Computed values

trigonal Bi$_{2}$Ba$_{3}$TeO$_{9}$ in P$\bar{3}$c1, (0001) slab, top layer half a layer of Te, then 3 O, from the bulk band edges by hybrid DFT (HSE06) -> ionization energy 4.55 eV
orthorhombic Ga$_{2}$SrTe$_{4}$ in Cccm, (011) slab, top layer 2 Te, then SrGa$_{2}$, from the bulk band edges by hybrid DFT (HSE06) -> ionization energy 5.77 eV
Si, (100) slab, top layer Si, then Si, from the bulk band edges by DFT (r2SCAN) -> ionization energy 5.15 eV [experimental value: ionisation energy 5.3 eV (diamond, single crystal, (100) face, clean 2x1 reconstructed surface)]
orthorhombic EuNaAsS$_{4}$ in Ama2, (110) slab, top layer S, then S and S, from the bulk band edges by hybrid DFT (HSE06) -> ionization energy 5.74 eV